Calculations on PbIn2HgICl3 (Cm, monoclinic) with DFT-LDA (remark: doubtful: it includes the strain energy of another functional's geometry) yield an enthalpy of mixing ΔH_mix from the C2/m end members HgIn2PbCl4 and HgIn2PbI4 of 6.480 meV/atom.